First-principles data

Compound & Space group & Case & Method & Result \\
\hline
CoNi3Si4 & R3 & - & DFT (PBEsol) & average DOS within approximately ±0.2 eV of the Fermi level 0.303 states/eV per atom \\
P1 W1 & I4$_{1}$md & - & DFT (PBE) & average DOS within approximately ±0.2 eV of the Fermi level 0.528 states/eV per atom; mean carrier speed at the Fermi energy 4.821 10⁵ m/s; arithmetic mean of the Voigt and Reuss shear moduli 120.8 GPa; Hill-averaged Young's modulus 310.6 GPa; elastic stiffness constant C$_{11}$ 410.4 GPa; elastic stiffness constant C$_{12}$ 183.2 GPa \\
Ge & - & nanosheet & WC & average DOS within approximately ±0.2 eV of the Fermi level 0.192 states/eV per atom \\
Fe1 Mn1 Nb2 & P4/mmm & - & vdW-DF-C09 & average DOS within approximately ±0.2 eV of the Fermi level 0.794 states/eV per atom; mean carrier speed at the Fermi energy 3.318 10⁵ m/s; near-E$_{F}$ spin polarization 47.36 %; largest single-site spin moment (m$_{max}$) 0.988 μ_B \\
Ge1 La1 Pb1 & P$\bar{6}$m2 & - & WC & average DOS within approximately ±0.2 eV of the Fermi level 0.619 states/eV per atom; mean carrier speed at the Fermi energy 5.252 10⁵ m/s \\
diamond cubic Sn & - & - & PBE+SOC & average DOS within approximately ±0.2 eV of the Fermi level 0.085 states/eV per atom \\
Ni3 Pd1 & C2/m & +2.4% uniaxial strain along [001] & DFT (PBE) & average DOS within approximately ±0.2 eV of the Fermi level 1.685 states/eV per atom; near-E$_{F}$ spin polarization -78.80 %; largest single-site spin moment (m$_{max}$) 0.737 μ_B; energy difference ΔE with respect to the unstrained lattice 2.756 meV/atom; σ$_{uniaxial}$ (tensile > 0) 3.189 GPa \\
Cu2 Pt1 & C2/m & +2% biaxial strain in the (001) plane & DFT (PBE) & average DOS within approximately ±0.2 eV of the Fermi level 0.441 states/eV per atom; energy difference ΔE with respect to the unstrained lattice 7.533 meV/atom; half-trace of the in-plane stress tensor (compression negative) 4.690 GPa \\
Ga1 In3 N1 Sb3 & Pmm2 & - & DFT (PBE) & average DOS within approximately ±0.2 eV of the Fermi level 0.198 states/eV per atom \\
As & Im$\bar{3}$m & - & MS2 & average DOS within approximately ±0.2 eV of the Fermi level 0.504 states/eV per atom; mean carrier speed at the Fermi energy 15.41 10⁵ m/s \\
Bi2 Rb3 & C2/c & - & vdW-DF-cx & average DOS within approximately ±0.2 eV of the Fermi level 0.963 states/eV per atom \\
Ge1 Si1 V1 & F222 & on the lattice of TiGeSi & DFT (PBEsol) & average DOS within approximately ±0.2 eV of the Fermi level 0.753 states/eV per atom \\